r²SCAN gives Mn2Rh5CuSb2 (space group R3m) a mean atomic volume of 15 Å³/atom.
r2SCAN+rVV10 gives W3OsC3 (space group P3m1) a mean atomic volume of 11 Å³/atom.